First-principles data

AgTiO(AsO4) [C2/c] | DFT (r2SCAN) | C11: 126 GPa | C12: 85.9 GPa | C13: 60.1 GPa | C22: 226 GPa | C23: 89.9 GPa | C33: 217 GPa
ScPd [Pnma, orthorhombic] | DFT (r2SCAN) | resistivity–mean free path product along the worst axis: 25.7 ×10⁻¹⁶ Ω m²
La2MnPd3Ge4 [P-4m2, tetragonal] | DFT (r2SCAN) | average Bader volume of La: 21.8 Å^3 | average Bader volume of Mn: 14.4 Å^3 | average Bader volume of Pd: 20.6 Å^3 | average Bader volume of Ge: 19.1 Å^3
SiSe [Imma] | hybrid DFT (HSE06) | theoretical minimum direct energy gap: 0.72 eV | theoretical Eg (with SOC): 0.72 eV | theoretical direct gap Eg,dir with spin-orbit coupling included: 0.72 eV
SrNb2As2 [I4/mmm, tetragonal] | DFT (r2SCAN) | Nb NQCC (absolute value): 55.1 MHz | maximum niobium nuclear quadrupole resonance (NQR) frequency: 9.19 MHz | electric field gradient Vzz at As: 2.12 ×10²¹ V/m² | EFG asymmetry parameter η at the As site: 0.00 | As NQCC (absolute value): 16.0 MHz | maximum arsenic nuclear quadrupole resonance (NQR) frequency: 7.98 MHz
MgMnRhCu [I-4m2, tetragonal] | DFT (r2SCAN) | optical dielectric constant (real part, 633 nm): -7.0 | absorptive part ε2 of the complex permittivity for 633 nm light: 22
Ti5CrRu4 [P4/mmm, tetragonal] | DFT (r2SCAN) | heat of formation: -0.66 eV per atom
SrPdGa11 [C2/m, monoclinic] | DFT (r2SCAN) | spectral reflectance R(λ) at 450 nm: 77 % | spectral reflectance R(λ) at 550 nm: 77 % | spectral reflectance R(λ) at 633 nm: 78 % | spectral reflectance R(λ) at 650 nm: 78 %